With r2SCAN+rVV10, we obtain for RbLiGa2Br8 in R-3 a mean Bader charge on rubidium atoms of 0.88 e, a mean Bader charge on lithium atoms of 0.92 e, a mean Bader charge on gallium atoms of 1.40 e and a mean Bader charge on bromine atoms of -0.58 e. With r2SCAN shifted to the HSE06 gap, we obtain for Li2BiPaO6 in R-3, rhombohedral an E_onset (direct absorption, α = 1/μm) of 3.67 eV, a calculated absorption threshold measured from the band-gap energy of 0.40 eV, an E_onset (direct absorption, α = 10/μm) of 3.77 eV, an absorption coefficient at 589 nm from direct transitions of 0.00 per μm and a photovoltaic efficiency limit of a 0.5 μm film from direct optical transitions of 0.5 %. Calculations on Na2MnU2(C2O4)6·4H2O in P-1, triclinic with r2SCAN+U yield a single-crystal elastic constant C11 of 109 GPa, a single-crystal elastic constant C12 of 17.7 GPa, a single-crystal elastic constant C13 of 21.6 GPa, a single-crystal elastic constant C22 of 95.2 GPa, a single-crystal elastic constant C23 of 28.6 GPa and a single-crystal elastic constant C33 of 69.9 GPa. Calculations on delafossite LuAgO2 in R-3m, rhombohedral with DFT-r2SCAN yield a band gap pressure coefficient of 14.1 meV/GPa, a calculated band gap volume deformation potential of -1.69 eV, a calculated direct-gap volume deformation potential aV of -2.34 eV and a modulus of hydrostatic compression of 120 GPa. With r2SCAN+U, we obtain for Ca6Co3FeO12 in C2, monoclinic a convex hull distance ΔE_hull of 11 meV atom⁻¹ and a ρ_calc of 4.48 g cm⁻³. Calculations on MnPd2O6 in P-31m, trigonal with r2SCAN+rVV10 yield a rigidity modulus of 51.2 GPa, a modulus of elasticity in tension of 127 GPa, a Poisson's coefficient ν of 0.24, a ρ_calc of 6.13 g cm⁻³, a modulus of hydrostatic compression of 45.7 GPa and a universal anisotropy index A^U of 9.3. With r2SCAN+U+rVV10, we obtain for CsKV2Cl8 in R-3, rhombohedral an electron eff. mass (ab plane) of 19 m_0 and a me*[001] of 17 m_0. With r2SCAN+rVV10, we obtain for La3SeS3 in R-3, rhombohedral a single-crystal elastic constant C11 of 111 GPa, a single-crystal elastic constant C12 of 51.0 GPa, a single-crystal elastic constant C13 of 44.0 GPa, a single-crystal elastic constant C33 of 126 GPa, a single-crystal elastic constant C44 of 31.6 GPa and a single-crystal elastic constant C14 of -0.2 GPa. With DFT-r2SCAN, we obtain for CsCrTeO6 in P312, trigonal a net magnetization of 0.0 μB per atom. Calculations on Ca2Ru2GeSi in P4mm, tetragonal with DFT-r2SCAN yield a mean atomic volume of 20 Å³ per atom. With DFT-r2SCAN, we obtain for Sc12Ni6Au in Im-3 a mean atomic volume of 19 Å³ per atom. Calculations on Yb4Ge3O9F6 in Cmcm, orthorhombic with DFT-r2SCAN yield a net magnetization of 0.2 μB per atom.